Computed values

We ran HSE06 on K₂MgZrSe₃S in #6 (remark: doubtful: it includes the strain energy of another functional's geometry) and found that its energy of mixing from K2MgZrS4 and K2MgZrSe4 in the P2/m structure is 0.929 meV/atom.